| Crystal | Symmetry | Case | Method | Remark | Result |
|---|---|---|---|---|---|
| AlAs | F$\bar{4}$3m | pulled along [100] under a steady isostatic pressure of 8 GPa, otherwise free to deform, stress and strain zeroed after pressurization | r²SCAN | - | volume change (at 1% tensile strain) 0.2 %; volume change (at 2.5% tensile strain) 0.6 %; volume change (at 5% tensile strain) 1.3 %; volume change (at 7.5% tensile strain) 2.0 %; volume change (at 10% tensile strain) 2.9 %; volume change (at 12.5% tensile strain) 3.7 % |
| RuSi | Pm$\bar{3}$m | (100) biaxial tension, equal in-plane strains, zero out-of-plane normal stress | r²SCAN | - | volume change (at 0.8% biaxial strain) 1.2 %; volume change (at 2% biaxial strain) 3.0 %; volume change (at 4% biaxial strain) 6.2 %; volume change (at 6% biaxial strain) 9.5 % |
| MgAl$_2$O$_4$ | Fd$\bar{3}$m | spinel structure, shear on (111) along [11$\bar{2}$], other stresses relaxed | r²SCAN | past the first instability in r2SCAN | volume change (at 35% shear strain) -3.5 %; volume change (at 38.5% shear strain) -3.5 %; volume change (at 42% shear strain) -3.1 %; volume change (at 45.5% shear strain) -2.6 %; volume change (at 49% shear strain) -1.8 %; volume change (at 50.7% shear strain) -1.4 % |
| Pt | Fm$\bar{3}$m | fully relaxed (110)[1$\bar{1}$0] shear deformation | r²SCAN | a lower, probably false magnetic state was set aside; past the first instability in r2SCAN | volume change (at 7% shear strain) 0.2 %; volume change (at 10.5% shear strain) 0.3 %; volume change (at 14% shear strain) 0.5 %; volume change (at 17.5% shear strain) 0.7 %; volume change (at 19.2% shear strain) 0.8 %; volume change (at 20.1% shear strain) 0.8 % |
| BAs | F$\bar{4}$3m | fully relaxed (110)[1$\bar{1}$0] shear deformation | r²SCAN | - | volume change (at 42% shear strain) -2.6 %; volume change (at 45.5% shear strain) -3.1 %; volume change (at 49% shear strain) -3.6 % |